DFT results

| Compound | System | Functional | Remark | Result |
|---|---|---|---|---|
| clean Si(001)-2×1 | band of the Si-H stretch of SiH bonded to three Si (one mode per cell) at the reacting site after the step SbH3(g) → SbH2* + H* (at the two atoms of one dimer (bare Si and bare Si)), 2.4 nm² cell | PBEsol | the product may have lower forms | harmonic wavenumber 2100 cm-1 |
| a-SiO₂ (4.1 OH/nm²) | band of the Si-O stretch of OH bonded to Si (mixed with the motion of the slab's own bonds; the 3rd highest in wavenumber of 3 such; 2 modes per cell) at the reacting site after the step O-SiHCl2* + H2O → O-SiHCl(OH)* + HCl (earlier: SiHCl3 binds at O-H and loses Cl as HCl), 1.5 nm² per periodic cell | rev-vdW-DF2 | such values missed their lab check in r2SCAN+rVV10; one small patch, and a learned potential made the glass; the product may have lower forms | harmonic wavenumber (intensity-weighted mean) 893 cm-1 |